Computed values

WPCl [No. 187] | PBE+D3(BJ) | near-Fermi-level density of states (DOS, window half-width ≈ 0.2 eV): 0.645 states/eV per atom
Ge3Sn [No. 115] | PBE+SOC (remark: doubtful) | near-Fermi-level density of states (DOS, window half-width ≈ 0.2 eV): 0.041 states/eV per atom
AgGaSeTe [No. 69], constrained to the InGaSeTe lattice | PBEsol (remark: doubtful) | near-Fermi-level density of states (DOS, window half-width ≈ 0.2 eV): 0.035 states/eV per atom
Zn3P2 [No. 224] | r²SCAN+D3(BJ) | near-Fermi-level density of states (DOS, window half-width ≈ 0.2 eV): 0.084 states/eV per atom
IrPtGeSi [No. 6] | PBE | near-Fermi-level density of states (DOS, window half-width ≈ 0.2 eV): 0.159 states/eV per atom
Al3BSb4 [No. 160] | PBEsol | near-Fermi-level density of states (DOS, window half-width ≈ 0.2 eV): 0.025 states/eV per atom
Zr2Fe4SnC [No. 123], constrained to the Ti2Fe4SnC lattice | PBEsol (remark: doubtful) | near-Fermi-level density of states (DOS, window half-width ≈ 0.2 eV): 0.333 states/eV per atom
NbSnSe2Te2 [P-6m2], at 3 GPa | PBE+D3(BJ) | near-Fermi-level density of states (DOS, window half-width ≈ 0.2 eV): 0.508 states/eV per atom